A missing Zn atom paired with a H interstitial in InGaZnO4 [P2/m, #10] (with its cations ordered, net spin 1 μB at charge 0 and 0 μB at charge -1) was studied in r²SCAN (remark: one charge is never the lowest (negative U); from an extrapolated curve; such barriers missed their lab check, and real ones can be far lower), where its Marcus capture barrier (electron capture at charge 0) equals 1.13 eV, its classical capture barrier from the configuration-coordinate curves (hole capture at charge -1) equals 0.03 eV and its Marcus capture barrier (hole capture at charge -1) equals 0.03 eV.
The band of the antisymmetric Ge-H stretch of GeH3 bonded to Si (2 modes per cell) at the reacting site after the step GeH4(g) → GeH3* + H* (at an adatom and the nearest rest atom (bare Si and bare Si)) on clean Si(111)-2×2 with adatoms (1.5 nm² cell) was studied in PBEsol (remark: the product may have lower forms), where its mean length of the stretching bonds equals 1.537 Å.
Ti on In's site next to interstitial O in bixbyite In2O3 [Ia-3] (in its lowest form at each charge) was studied in DD-r²SCAN (remark: not checked against measurements), where its transition level above valence band (+2/+1) equals 0.85 eV, its pressure coefficient of the transition level's height above the valence band (+2/+1) equals -22 meV/GPa and its pressure coefficient of the transition level's depth below the conduction band (+2/+1) equals 58 meV/GPa.
Within ωB97X-D3(BJ), gaseous ScCl2(OiPr)⁻ (doublet, anion of: dichloro(isopropoxo)scandium) is found to have a zero-point energy of 2.706 eV.
The band of the O-H stretch of OH bonded to Si (the lower in wavenumber of 2 such; one mode per cell) at the reacting site after the step O-H* + SiH2I2 → O-SiH2I* + HI on Q³ α-cristobalite SiO2(101) surface (4.9 SiOH nm⁻²) (1.6 nm² cell) was studied in PBEsol (remark: the product may have lower forms), where its mean length of the stretching bonds equals 0.982 Å.
Within RPBE//r²SCAN+rVV10, N-covered Ni(100) at a coverage of 1.0 N atoms/nm², starting from the clean surface (0.96 nm² cell) (remark: its electronic state is in doubt; r2SCAN+rVV10 missed its lab check on level shifts) is found to have a work function of 4.83 eV and a change in work function from the unmodified surface of 0.05 eV.
Within r²SCAN, an O atom (bonded to 1 In, 1 Ga and 2 Zn; 3.21 Å from the defect) at interstitial H (charge -1; as a hydroxyl; nearest metals Zn at 2.5 Å, Zn at 2.6 Å, Ga at 2.9 Å, In at 3.4 Å and Ga at 3.5 Å) in amorphous multicomponent oxide with In, Ga and Zn cations in a mole ratio of 1:1:2 (remark: not checked against measurements; a learned potential made the glass; metals trap two of the electrons, and in HSE06 such forms are almost never as stable as charge +1; without the cell's charged background, about 0.2 eV higher per unit of positive charge; with the core hole its sign may differ) is found to have an initial-state O 1s binding-energy shift (relative to its element's mean in the defect-free film) of -0.08 eV and an initial-state O 1s binding-energy shift (relative to the same atom without the defect) of 0.04 eV.
Within harmonic transition-state theory on optB88-vdW//rev-vdW-DF2, the elementary step AlClF* + * → AlF* + Cl* on Al3Ti(110) with Al termination (remark: the same calculation in rev-vdW-DF2 missed its lab check on barriers) is found to have a log10 of the forward rate constant in s⁻¹ (200 °C) of 8.0, a log10 of the forward rate constant in s⁻¹ (300 °C) of 8.9, a log10 of the forward rate constant in s⁻¹ (400 °C) of 9.5 and a log10 of the backward rate constant in s⁻¹ (300 °C, per site at unit coverages) of 12.3.
the gas-phase dissociative electron attachment e⁻ + SiH3(NHMe) → SiH3⁻ + NHMe was studied in CCSD(T)//ωB97X-D3(BJ) (remark: not checked against measurements), where its thermochemical threshold energy at 0 K equals 2.70 eV.
Fe incorporated on the Zn sublattice in sphalerite ZnTe was studied in r²SCAN+rVV10 with HSE06 band edges (remark: this method missed its lab check on levels), where its zero phonon line (hole capture at charge -1) equals 1.52 eV, its relaxation energy (hole capture at charge -1) equals 0.13 eV and its emission width at 300 K (hole capture at charge -1) equals 0.19 eV.
the gas-phase reaction Hf(NMe2)3(NC4H8) → Hf(NMe2)3 + NC4H8 (NC4H8: pyrrolidino) was studied in a collision-limit estimate on PBE0-D3(BJ) (remark: not checked against measurements), where its log10 of an upper bound on the high-pressure rate constant in s⁻¹ (200 °C) equals -21.4, its log10 of an upper bound on the high-pressure rate constant in s⁻¹ (300 °C) equals -14.3 and its log10 of an upper bound on the high-pressure rate constant in s⁻¹ (400 °C) equals -9.2.
the aqueous cleavage of the Si-N bond of Si(NHSiH3)2(OH)-NHSiH3 (a cluster model of silicon nitride) by OH⁻ with N(CH3)4⁺ (3 further explicit waters, etchant at 1 mol/L, its parts already together, associative path) was studied in LC-ωPBE-D3(BJ)/SMD//B3LYP-D4 (remark: this method missed its lab check), where its Gibbs energy of the reactant complex relative to the separated reactants (25 °C) equals -14.5 kJ/mol, its Gibbs energy of the first transition state relative to the separated reactants (Si-O forms, 25 °C) equals 46.1 kJ/mol, its Gibbs energy of the first intermediate relative to the separated reactants (adduct, 25 °C) equals 17.0 kJ/mol, its Gibbs energy of the second transition state relative to the separated reactants (H transfer, 25 °C) equals 45.7 kJ/mol, its Gibbs energy of the second intermediate relative to the separated reactants (adduct, 25 °C) equals 41.5 kJ/mol and its Gibbs energy of the product complex relative to the separated reactants (25 °C) equals -35.2 kJ/mol.